Computed values

PdPtTe4 (P2_1/c) by PET-OMAD-S (machine-learned potential) → enthalpy of formation -0.27 eV/atom
Pd3IrGeSi3 (Pm) by optB88-vdW → enthalpy of formation -0.44 eV/atom